According to hybrid DFT (HSE06), orthorhombic Rb2PtS2 (Immm) has a calculated electronic band gap of 2.41 eV.
According to hybrid DFT (HSE06), rhombohedral CaEuU2O8 (R-3m) has a calculated electronic band gap of 0.00 eV.
Measurements on Ta2O5 (phase not stated) find a band gap of 4.0 eV. According to hybrid DFT (HSE06), Ta2O5 (C2/m) has a calculated electronic band gap of 3.83 eV.
At the hybrid DFT (HSE06) level, tetragonal TiFeRh6 (P4/mmm) shows a calculated electronic band gap of 0.00 eV.
According to r2SCAN+U, monoclinic Na3NiSiO4(CO3) (P21/m) has a calculated electronic band gap of 0.50 eV.
According to DFT (r2SCAN), tetragonal YPtCuGa2 (P4/nmm) has a calculated electronic band gap of 0.00 eV.
According to hybrid DFT (HSE06), Li2BeSiSe4 (I-4) has a calculated electronic band gap of 3.58 eV.
According to DFT (r2SCAN), monoclinic Na3Pu2ZrS6 (C2/m) has a calculated electronic band gap of 0.00 eV.
At the GW (G₀W₀@r2SCAN) level, HfZrO4 (Cmmm) shows a calculated electronic band gap of 5.84 eV.
At the r2SCAN+rVV10 level, Y6RhTe2 (P-62m) shows a calculated electronic band gap of 0.00 eV.
According to DFT (r2SCAN), La3Zn (P4/mmm) has a calculated electronic band gap of 0.00 eV.
At the hybrid DFT (HSE06) level, monoclinic LaTbNBr3 (C2/m) (remark: 4f levels left out) shows a calculated electronic band gap of 2.78 eV.